compound; case; functional; ⁶⁹Ga quadrupole coupling constant [MHz]; N↑ − N↓ in the atom's Voronoi cell [electrons]
hexagonal gallium nitride; antimony incorporated on the gallium sublattice, charge +1, spin 1/2, about C3v symmetry, nucleus: Ga with 4 N at 1.93 to 1.96 Å, 1.96 Å from the atom with the most spin, mean of 3 alike; r²SCAN on HSE06 geometries; 11.0; 0.002